- TmCuAs2 [P4/nmm, no. 129]: r2SCAN meta-GGA field gradient Vzz (Cu) 1.00 ×10²¹ V/m², field gradient's asymmetry (Cu) 0.00, quadrupole coupling size (Cu) 5.33 MHz, highest NQR line (Cu) 2.66 MHz
- SrNb2As2 [I4/mmm, no. 139]: r2SCAN meta-GGA interband ε2 (3 eV) 14, interband ε2 (5 eV) 7.6
- Hf2TiTe4 [C2/m, no. 12]: r²SCAN+rVV10 elastic constant (C46) 11.9 GPa
- SiSb [C2/m, no. 12]: r²SCAN+rVV10 shear modulus 19.8 GPa, Young's modulus 48.1 GPa, Poisson ratio 0.21, density 4.44 g/cm³, hydrostatic bulk modulus 18.7 GPa, universal anisotropy index 4.4